DFT results

When GeSi5 (P3m1) is calculated with DFT-r2SCAN, the ΔH_f is 0.01 eV per atom.